First-principles data

- Sr3Bi2O8 (R-3m), on the lattice of Sr3V2O8: PBEsol min. optical phonon freq. at Γ (imag. as negative) -187.8 cm^-1
- ordered ZnS$_{0.5}$Se$_{0.5}$ (#122), under biaxial strain of +1% in the (110) plane, other dimensions fixed: MACE-MPA-0 (machine-learned potential) min. optical phonon freq. at Γ (imag. as negative) 75.59 cm^-1
- Ca$_2$GeAl (#63): HSE06 min. optical phonon freq. at Γ (imag. as negative) 106.2 cm^-1
- NaInZrF$_6$ (#149): PET-MAD-S 1.6 (machine-learned potential) min. optical phonon freq. at Γ (imag. as negative) 39.90 cm^-1
- MgPb$_2$ZnSe$_4$ (#111): r2SCAN min. optical phonon freq. at Γ (imag. as negative) 34.52 cm^-1
- ordered Mg$_{0.5}$Zn$_{0.5}$Zr (#123): PBEsol min. optical phonon freq. at Γ (imag. as negative) 98.45 cm^-1, phonon-limited basal-plane resistivity at room temperature 22.65 micro-ohm cm, ρ$_{ph}$(300 K) along c 49.86 micro-ohm cm, electron-phonon coupling strength λ 0.578, mean free path of electrons at room temperature 3.837 nm
- Nb$_2$Mn$_3$Si (#166): r2SCAN min. optical phonon freq. at Γ (imag. as negative) 151.2 cm^-1
- TaNbFe (#74): r2SCAN min. optical phonon freq. at Γ (imag. as negative) -34.74 cm^-1
- ZrTi3N2 (Imma): PBEsol min. optical phonon freq. at Γ (imag. as negative) 69.92 cm^-1
- MgZn$_3$S$_2$Se$_2$ (#160): r2SCAN min. optical phonon freq. at Γ (imag. as negative) 44.49 cm^-1
- LiHgSeI (#160): PET-OMat-S (machine-learned potential) min. optical phonon freq. at Γ (imag. as negative) 24.67 cm^-1
- α-VIr, -1.5% uniaxial deformation along [100], cell otherwise fixed: SevenNet-l3i5 (machine-learned potential) (remark: doubtful: it relaxed to a cell whose proportions differ from the given one's by over 8%) min. optical phonon freq. at Γ (imag. as negative) 38.76 cm^-1